In experiments on Mg2GeSe4 (orthorhombic, Pnma) at ambient pressure, the band gap is 2.02 eV (single crystal). Calculations on Mg2GeSe4 [Fd-3m] (at 1.5 GPa) with HSE12 yield a calculated band gap of 0.6 eV.
In experiments on unstrained BeTe (zinc blende, F-43m), the band gap is 2.8 eV (300 K, indirect, optical reflection). With DD-RSH-CAM, we obtain for BeTe [F-43m] (-1% uniaxial strain along [001]) a calculated band gap of 2.8 eV.
Calculations on AsMgPSi [I2$_{1}$2$_{1}$2$_{1}$] with HSE06 yield a calculated band gap of 1.9 eV.
Calculations on tungsten oxytetrachloride (WOCl$_{4}$) [I4] with HSE06 yield a calculated band gap of 2.9 eV.
With HSE06, we obtain for CdKNaS$_{2}$Se$_{2}$Si [P1] a calculated band gap of 2.4 eV.
Calculations on MoSe$_{8}$W$_{3}$ [P$\bar{6}$m2] (biaxially strained by +2.4% in the (0001) plane, cell otherwise fixed) with PBE0 yield a calculated band gap of 1.7 eV.
Calculations on AuBaSn [P6$_{3}$/mmc] with HSE06 yield a calculated band gap of 0.0 eV.
Calculations on RbKNb2O6 [R3m] with r2SCAN+D3(BJ)-ATM yield a calculated band gap of 2.8 eV.
With vdW-DF3-opt1, we obtain for BiCs$_{3}$Nb$_{2}$O$_{9}$ [P$\bar{3}$m1] a calculated band gap of 0.3 eV.
In the lab, unstrained Tl2SiSe3 (phase not stated) shows a band gap of 2.1 eV. Calculations on Tl2SiSe3 [P-1] (-1.6% biaxial strain in the (001) plane) with HSE06 yield a calculated band gap of 2.3 eV.
With HSE06, we obtain for Ti3AlCN [P-3m1] a calculated band gap of 0.0 eV.
Calculations on HfMoTaW [Pm] (fixed TiTaWMo cell) with PBEsol+DMFT yield a calculated band gap of 0.0 eV.
With LDA, we obtain for Hf$_{3}$Se$_{5}$Te$_{3}$Zr [P3m1] (fixed Hf$_{3}$TiSe$_{5}$Te$_{3}$ cell) a calculated band gap of 0.0 eV.
With LDA, we obtain for Al$_{3}$GaN$_{5}$Y [Imm2] (+1.5% isotropic strain within the (100) plane) a calculated band gap of 2.0 eV.
With vdW-DF3-opt2, we obtain for NbNiTi [I4mm] a calculated band gap of 0.0 eV.
With LDA, we obtain for Mo$_{2}$NbW [P4/mmm] a calculated band gap of 0.0 eV.